According to r²SCAN shifted to the HSE06 gap, monoclinic BaTi2O5 [C2/m] has a n(589 nm) at 32° from the a axis of 2.23, a n(589 nm) at 45° from c of 2.24 and a refractive index for 589 nm light polarised parallel to the b-axis of 2.28.
At the r²SCAN shifted to the HSE06 gap level, orthorhombic Ba2Ta2O7 [Cmcm] shows a refractive index n_a at 589 nm of 2.07, a refractive index for 589 nm light polarised parallel to the b-axis of 2.05 and a RI at 589 nm (along c) of 2.13.
According to r²SCAN shifted to the HSE06 gap, triclinic SrMg2(AsO4)2 [P-1] has an index of refraction at 589 nm along a principal axis tilted 11° from b of 1.70, a n(589 nm) at 30° from c of 1.71 and a n(589 nm) at 18° from the a axis of 1.72.
According to r²SCAN+rVV10 shifted to the HSE06 gap, monoclinic (H3O)UVO6 [P2_1/c] has a refractive index for 589 nm light polarised parallel to the b-axis of 2.00, a refractive index at 589 nm nearly normal to the ab plane of 2.02 and a n(589 nm) at 5° from the a axis of 2.08.
At the r²SCAN+rVV10 shifted to the HSE06 gap level, rhombohedral Cs3Ce3ThTe8 [R-3m] shows a n(E ⊥ c) at 589 nm of 2.54 and a RI at 589 nm (along c) of 2.30.
According to r²SCAN+U shifted to the HSE06 gap, monoclinic MgNiGe2O6 [C2/c] has a n(589 nm) at 33° from c of 1.84, a refractive index for 589 nm light polarised parallel to the b-axis of 1.86 and a n(589 nm) at 44° from the a axis of 1.87.
At the r²SCAN+rVV10 shifted to the HSE06 gap level, orthorhombic LiH2F3 [Pnma] shows a refractive index n_a at 589 nm of 1.38, a refractive index for 589 nm light polarised parallel to the b-axis of 1.32 and a RI at 589 nm (along c) of 1.37.
According to r²SCAN+rVV10 shifted to the HSE06 gap, monoclinic C4H6N6O [Cc] has a n(589 nm) at 6° from the a axis of 1.59, a refractive index at 589 nm nearly normal to the ab plane of 1.81 and a refractive index for 589 nm light polarised parallel to the b-axis of 1.82.
At the r²SCAN shifted to the HSE06 gap level, orthorhombic Bi3RuO7 [C222_1] shows a refractive index n_a at 589 nm of 2.41, a refractive index for 589 nm light polarised parallel to the b-axis of 1.92 and a RI at 589 nm (along c) of 1.81.
According to r²SCAN+U+rVV10 shifted to the HSE06 gap, TlMgTiBr6 [Cc] has an index of refraction at 589 nm along a principal axis tilted 3° from b of 2.02, a n(589 nm) at 12° from the a axis of 2.02 and a n(589 nm) at 11° from c of 2.05.
At the r²SCAN+U+rVV10 shifted to the HSE06 gap level, monoclinic RbCoAsCl6 [C2] shows a RI at 589 nm (along c) of 1.92, a refractive index n_a at 589 nm of 1.97 and a refractive index for 589 nm light polarised parallel to the b-axis of 1.97.
According to r²SCAN shifted to the HSE06 gap, Ca2P2O7·2H2O [P-1] has an index of refraction at 589 nm along a principal axis tilted 32° from b of 1.57, a n(589 nm) at 48° from the a axis of 1.59 and a n(589 nm) at 35° from c of 1.59.
At the r²SCAN shifted to the HSE06 gap level, rhombohedral AgCoSe2 [R-3m] shows a n(E ⊥ c) at 589 nm of 4.48 and a RI at 589 nm (along c) of 4.74.
According to r²SCAN shifted to the HSE06 gap + spin-orbit coupling, trigonal CsBiZnF6 [P-31c] has a n(E ⊥ c) at 589 nm of 1.57 and a RI at 589 nm (along c) of 1.53.
At the r²SCAN+rVV10 shifted to the HSE06 gap level, triclinic C8H6F3IO6S [P-1] shows an index of refraction at 589 nm along a principal axis tilted 42° from b of 1.52, a n(589 nm) at 40° from the a axis of 1.87 and a n(589 nm) at 37° from c of 1.89.
At the r²SCAN+rVV10 shifted to the HSE06 gap level, monoclinic Na2Y2ZrSe6 [C2/m] shows a refractive index along c* at a wavelength of 589 nm of 2.56, a refractive index n_a at 589 nm of 2.88 and a refractive index for 589 nm light polarised parallel to the b-axis of 2.91.
According to r²SCAN shifted to the HSE06 gap, monoclinic Pb2As3O6Br [P2_1/m] has a n(589 nm) at 46° from the a axis of 2.07, a n(589 nm) at 29° from c of 2.10 and a refractive index for 589 nm light polarised parallel to the b-axis of 2.14.
At the r²SCAN shifted to the HSE06 gap level, LiCuF4 [P21/c] shows a n(589 nm) at 9° from the a axis of 1.78, a refractive index for 589 nm light polarised parallel to the b-axis of 1.93 and a refractive index at 589 nm nearly normal to the ab plane of 2.13.
According to r²SCAN+rVV10 shifted to the HSE06 gap, monoclinic AcGaSe2 [P2_1/m] has a RI at 589 nm (along c) of 3.32, a RI (589 nm, ⊥ bc plane) of 3.43 and a refractive index for 589 nm light polarised parallel to the b-axis of 3.69.
At the r²SCAN shifted to the HSE06 gap level, monoclinic Rb2HgF5 [C2/c] shows a RI at 589 nm (along c) of 1.43, a refractive index at 589 nm nearly normal to the bc plane of 1.74 and an index of refraction at 589 nm along a principal axis tilted 4° from b of 1.84.
According to r²SCAN+U shifted to the HSE06 gap, Ga4Cr2O9 [P-3c1] has a n(E ⊥ c) at 589 nm of 2.05 and a RI at 589 nm (along c) of 2.04.
At the r²SCAN+rVV10 shifted to the HSE06 gap level, triclinic C28H32Cl2MnN8O2 [P-1] shows a n(589 nm) at 31° from the a axis of 1.64, a n(589 nm) at 35° from c of 1.69 and an index of refraction at 589 nm along a principal axis tilted 39° from b of 1.79.
According to r²SCAN shifted to the HSE06 gap, orthorhombic NaMgAsO4 [Pnma] has a refractive index n_a at 589 nm of 1.66, a refractive index for 589 nm light polarised parallel to the b-axis of 1.65 and a RI at 589 nm (along c) of 1.70.
According to r²SCAN+U+rVV10 shifted to the HSE06 gap, trigonal Mn2PdI6 [P-31m] has a n(E ⊥ c) at 589 nm of 3.03 and a RI at 589 nm (along c) of 2.04.
According to r²SCAN+rVV10 shifted to the HSE06 gap, RbPBr3 [P-1] has a n(589 nm) at 36° from c of 1.83, an index of refraction at 589 nm along a principal axis tilted 45° from b of 2.02 and a refractive index n for 589 nm light polarised in a different direction, also at 45° to [010] of 2.12.
According to r²SCAN shifted to the HSE06 gap, monoclinic KTbP2O7·2H2O [P2_1/c] has a n(589 nm) at 36° from the a axis of 1.56, a n(589 nm) at 33° from c of 1.57 and a refractive index for 589 nm light polarised parallel to the b-axis of 1.57.
At the r²SCAN+U shifted to the HSE06 gap level, triclinic ZnCrSiO5 [P-1] shows an index of refraction at 589 nm along a principal axis tilted 37° from b of 2.12, a n(589 nm) at 52° from the a axis of 2.31 and a RI at 589 nm (along c) of 3.02.
According to r²SCAN shifted to the HSE06 gap, monoclinic Cs2Li2HfS4 [C2/m] has a n(589 nm) at 5° from c of 2.23, a refractive index at 589 nm nearly normal to the bc plane of 2.36 and a refractive index for 589 nm light polarised parallel to the b-axis of 2.41.
According to r²SCAN+rVV10 shifted to the HSE06 gap, orthorhombic Ba2GaSbS5 [Pnma] has a refractive index n_a at 589 nm of 2.52, a refractive index for 589 nm light polarised parallel to the b-axis of 2.64 and a RI at 589 nm (along c) of 2.56.
At the r²SCAN+U shifted to the HSE06 gap level, triclinic Li4Mn3Fe3Sb2O16 [P1] shows a n(589 nm) at 7° from c of 2.15, an index of refraction at 589 nm along a principal axis tilted 10° from b of 2.20 and a n(589 nm) at 21° from the a axis of 2.23.
At the r²SCAN+U shifted to the HSE06 gap level, Mg3MnO2(BO3)2 [C2/m] shows a n(589 nm) at 42° from the a axis of 2.03, a refractive index for 589 nm light polarised parallel to the b-axis of 2.12 and a n(589 nm) at 43° from c of 2.22.
At the r²SCAN shifted to the HSE06 gap level, monoclinic Tl3Pu2TiS6 [C2/m] shows a refractive index at 589 nm nearly normal to the ab plane of 2.86, a refractive index for 589 nm light polarised parallel to the b-axis of 3.58 and a n(589 nm) at 9° from the a axis of 3.52.